| crystal | space group | functional | result |
|---|---|---|---|
| Ir9Ru2Co | #123 | r2SCAN meta-GGA | density of states at the Fermi level with spin-orbit coupling 0.71 per eV per atom; cohesive energy E_c including the spin-orbit interaction 6.23 eV atom⁻¹ |
| Tl3Dy5 | #140 | r2SCAN meta-GGA | density of states at the Fermi level with spin-orbit coupling 0.56 per eV per atom |
| Sn3LaBa4O12 | #229 | r2SCAN meta-GGA | density of states at the Fermi level with spin-orbit coupling 0.47 per eV per atom |
| Rh3Ti2Hf3 | #193 | r2SCAN meta-GGA | density of states at the Fermi level with spin-orbit coupling 0.87 per eV per atom; cohesive energy E_c including the spin-orbit interaction 6.12 eV atom⁻¹ |